DFT results

| Crystal | Case | Method | Remark | Binding energy offset of the ruthenium 3d5/2 photoemission peak from the substrate's own peak [eV] |
|---|---|---|---|---|
| clean (110)-oriented RuAl surface | surface Ru atom (bonded to 6 Al and 4 Ru, and to F of the adsorbate; level with the adsorbate-free surface's top heavy atom) beside reacted ClF3 (split into Cl (on Al and Ru), F (on Al and Ru) and 2 × F (on Al)), coverage 1.00 per nm² | RPBE ΔSCF on r2SCAN+rVV10 geometries | its lab check passed, but had no case like this; other products may be lower | -0.19 |